Computed values

Formula, Space group, System, Method, Remark, Result
ramsdellite TiO2, -, "H_O defect (site 2 of 2), 1 in 16", rMS-RPBEl, -, net μ_spin per cell 0.999 Bohr magnetons; largest local magnetic moment (spin contribution) 0.392 Bohr magnetons
H2NiC2N4, Pnnm, "Sb substituting for Ni, 1 in 4", DFT-r2SCAN, -, net μ_spin per cell 5 Bohr magnetons; largest local magnetic moment (spin contribution) 1.550 Bohr magnetons
In2GaAl5N8, Cm, "neutral N vacancy (site 6 of 8), 32-atom cell", r2SCAN+D3(BJ), -, net μ_spin per cell 0.989 Bohr magnetons; largest local magnetic moment (spin contribution) 0.068 Bohr magnetons
KTeOF3, P21, "V substituting for Te, 1 in 4", PBEsol+SOC, -, net μ_spin per cell 1 Bohr magnetons; largest local magnetic moment (spin contribution) 0.973 Bohr magnetons; maximum on-site orbital magnetic moment (absolute value) 0.025 Bohr magnetons
CsCaMnCl6, C2, "I substituting for Cl (site 1 of 3), 1 in 18", DFT-PBEsol, -, net μ_spin per cell 12 Bohr magnetons; largest local magnetic moment (spin contribution) 3.614 Bohr magnetons
rhombohedral LaGaO3, -, "Gd_La defect, 1 in 8", PBEsol+U, -, net μ_spin per cell 7 Bohr magnetons; largest local magnetic moment (spin contribution) 6.857 Bohr magnetons
FeIr7, I4/mmm, "Pt substituting for Fe, 1 in 4", DFT-r2SCAN, doubtful, net μ_spin per cell 4.55 Bohr magnetons
Al1 Cr1, Fd-3m, "neutral Cr_Al defect, 32-atom cell", optB88-vdW, doubtful, net μ_spin per cell 3 Bohr magnetons; largest local magnetic moment (spin contribution) 2.283 Bohr magnetons